First-principles data

Crystal  Space group  System  lab value  Method  Calculated band gap [eV]
Li2PbGeS3Se  Cm  (010) surface, 13.8 Å film  -  DFT-r2SCAN  2.4
BaZnBiSb  I4/mmm  (100) surface, 11.3 Å film  -  DFT-HSE06  0.0
RbAgS₃  C2/c, no. 15  -  -  DFT-HSE06  2.4
LiCrBr₄  P2/m, no. 10  two-dimensional structure, 1 layer  -  PBEsol+DMFT  1.6
HfZrAsP  P6̄m2, no. 187  -  -  DFT-HSE06  0.0
Ir2MnTe6  C2/m  (010) surface, 5.9 Å film  -  DFT-HSE06  0.0
Pb₂SnSSe₂(100) slab  Imm2, no. 44  8.4 Å film  -  SCAN  1.1
Ti₃Ni₃Ge₂Si(101̄0) slab  P6̄2m, no. 189  21.3 Å film  -  DFT (LDA)  0.0
Zn₂CdO₃  Cmc2₁, no. 36  -  -  DFT-PBEsol  0.2
VHg₂Ga  P4/mmm, no. 123  -  -  DFT-HSE06  0.0
ZrS2  P21/m  (100) surface, 19.2 Å film  bulk ZrS2 (P-3m1): band gap = 1.7 eV  HISS  2.4
K₃OBr  P4/mbm, no. 127  -  -  HISS  2.8